Calculated properties

Within PBE+D3(BJ), a germanium substitutional on gallium (site 1 of 4) in Ga$_{4}$Se$_{3}$S (space group P3m1) (substituted fraction x = 1/16) is found to have a substitution energy of 1.54 eV. A lead substitutional on zirconium (site 1 of 2) in zirconium titanium nitride (Zr$_{3}$TiN$_{4}$) (space group P4/mmm) (biaxial ε$_{∥}$ = +0.75% on (001), doping level 1/12) was studied in DFT-PBEsol (remark: doubtful: it includes the strain energy of another functional's geometry), where its substitution energy equals 7.02 eV. Within DFT-PBE, Mo substituting for W in WGeSi (space group I4mm) (1 in 9) (remark: doubtful: it includes the strain energy of another functional's geometry) is found to have a substitution energy of -0.49 eV. A titanium substitutional on aluminum in indium aluminum oxide (InAlO$_{3}$) (space group R32) (substituted fraction x = 1/8) was studied in SevenNet-l3i5+D3(BJ) (machine-learned potential), where its substitution energy equals 0.27 eV. Within DFT (r2SCAN), a tungsten substitutional on hafnium in ε-HfH$_{2}$ (substituted fraction x = 1/16) is found to have a substitution energy of 3.12 eV. I substituting for Te in Cd3SSeTe (space group P3m1) (1 in 4) was studied in SevenNet-0 (machine-learned potential), where its substitution energy equals -0.33 eV. An antimony substitutional on selenium in marcasite-type FeSe$_{2}$ (space group Pnnm) (substituted fraction x = 1/16) was studied in MACE-MPA-0 (machine-learned potential), where its substitution energy equals 0.57 eV. Within DFT (r2SCAN), Si substituting for C (site 2 of 3) in Zr8C3N5 (space group Cm) (1 in 9) is found to have a substitution energy of 3.64 eV. Within DFT-PBE, a gold substitutional on nickel in cobalt nickel silicide (Co$_{3}$NiSi$_{4}$) (space group R3) (substituted fraction x = 1/4) is found to have a substitution energy of 2.80 eV. Se substituting for As (site 5 of 6) in In2AlAs3 (space group P3m1) (1 in 24) was studied in DFT (r2SCAN) (remark: doubtful), where its substitution energy equals 0.15 eV. A zirconium substitutional on hafnium (site 3 of 5) in VHf$_{5}$C$_{2}$N$_{4}$ (space group Cm) (substituted fraction x = 1/15) was studied in DFT-PBEsol (remark: doubtful), where its substitution energy equals -0.05 eV. A tantalum substitutional on tungsten in tungsten rhenium oxide (WReO$_{6}$) (space group Fm-3m) (substituted fraction x = 1/4) was studied in DFT-PBE (remark: doubtful), where its substitution energy equals -1.52 eV.